First-principles data

Within PBEsol, hexagonal ordered Sc0.5Al0.5N in P-6m2 (remark: doubtful) is found to have a min. optical phonon freq. at Γ (imag. as negative) of -85.35 cm-1.
orthorhombic Ni3AgMg4 in Cmmm was studied in PBEsol, where its mean atomic volume equals 15 Å^3/atom.